When NaLiAl3SbTe4 [P1] is calculated with derived from HSE06, and from the study of doping limits (r²SCAN+rVV10, against HSE06's band edges), the doping-limit window width is 0.75 eV.